Simulation summary

Within DFT (PBE), BaRu2Sb2 [P4/nmm] is found to have a density of 8.28 g/cm³, a cohesive energy of 4.47 eV/atom and a states at Fermi level of 0.67 per eV per atom.